First-principles data

| Compound | System | Method | Remark | Reaction energy per newly adsorbed molecule as the surface density rises from 0 to 0.6 molecules/nm² [eV] | Reaction energy per newly adsorbed molecule as the surface density rises from 0.6 to 1.3 molecules/nm² [eV] | Reaction energy per newly adsorbed molecule as the surface density rises from 1.3 to 1.9 molecules/nm² [eV] |
|---|---|---|---|---|---|---|
| bare Ru(0001) surface | inhibitor layer of trichloro(propyl)silane (bound by Si(nPr)Cl3 → SiC3H7Cl* + 2 Cl*), slab cell with a surface area of 1.57 nm² | RPBE//r2SCAN+rVV10 | r2SCAN+rVV10 missed its lab check on layers' densities and losses; the first product reacted further | -1.66 | -1.52 | -0.54 |